Computed values

formula & space group & system & functional & calculated band gap [eV] \\
\hline
InScS$_{2}$ & P6$_{3}$/mmc, No. 194 & (11$\bar{2}$0) surface plane, 5.5 Å thick film & DFT-PBEsol & 0.86 \\
ordered Mg$_{0.4}$Cd$_{0.6}$S & Imm2, No. 44 & - & DFT-HSE06 & 2.72 \\